First-principles data

gaseous Si(NsBu2) (name: (di-sec-butylamido)silicon) was studied in G0W0@ωB97X-D3(BJ)//ωB97X-D3(BJ) (remark: not checked against measurements), where its binding energy of occupied level 19 (counted from the highest, with levels of like energy grouped) equals 21.0 eV, its binding energy of occupied level 20 (counted from the highest, with levels of like energy grouped) equals 22.9 eV, its binding energy of occupied level 21 (counted from the highest, with levels of like energy grouped) equals 23.6 eV, its binding energy of occupied level 22 (counted from the highest, with levels of like energy grouped) equals 24.2 eV, its binding energy of occupied level 23 (counted from the highest, with levels of like energy grouped) equals 25.4 eV and its binding energy of occupied level 24 (counted from the highest, with levels of like energy grouped) equals 27.9 eV.